Simulation summary

Crystal & Symmetry & Theory & K$_0$ [GPa] \\
\hline
PdGaAl & F$\bar{4}$3m & HSE & 115 \\
Zr$_2$TiCo$_6$Ge$_3$ & Immm & PET-OMat-S (machine-learned potential) & 167 \\